Y3AlThGe3O14 (R-3m), (21-31) surface by r2SCAN -> surface formation energy 1.24 J/m²